First-principles data

LDA run on L11 AuCu (remark: doubtful: it includes the strain energy of another functional's geometry) finished: E_form = 0.04 eV atom⁻¹; vs expt.: AuCu (AuCu I, P4/mmm): formation enthalpy = -17.9 kJ/mol (298 K)
PET-MAD-S 1.6 (machine-learned potential) run on Nb6WAl intermetallic (space group No. 65) (remark: without LO-TO splitting) finished: ω_max(Γ) = 319 1/cm
DD-RSH-CAM+SOC run on BiSbTi4O11 (space group Cm) finished: calculated Eg = 3.81 eV
r²SCAN run on LiNbRhGa intermetallic (space group No. 216) finished: average κL at 300 K = 29.06 W m⁻¹ K⁻¹, orientation-averaged phonon thermal conductivity at 300 K for isotopically pure material = 30.50 W m⁻¹ K⁻¹